Simulation summary

FeMnGd2C4 (space group No. 26); DFT-r2SCAN; density: 8.19 g cm⁻³; decomposition energy (negative if stable): 305 meV/atom; cohesive energy of the solid: 5.78 eV atom⁻¹; electronic density of states at the Fermi level N(EF): 0.35 per eV per atom